DFT results

Q: What does Boltzmann equation in r2SCAN+rVV10 give for orthorhombic germanium monosulfide [Pnma]?
A: The share of the lattice thermal conductivity that is tunnelling between modes at 300 K by the Boltzmann equation in r2SCAN is 3.41 %, the ratio of the lattice thermal conductivity in r2SCAN with dispersion forces at 300 K in the best direction to that in the worst is 5.79, the lattice thermal conductivity in its worst direction at 300 K by the Boltzmann equation in r2SCAN is 1.90 W/(m K), the mean width of the phonons, as a share of their frequency, in r2SCAN with dispersion forces at 300 K is 1.2 % and the mean lattice thermal conductivity at 300 K by the Boltzmann equation in r2SCAN is 5.73 W/(m K).
As measured, it has a thermal conductivity of 2 W/(m K) (single crystal, 298 K, approximate).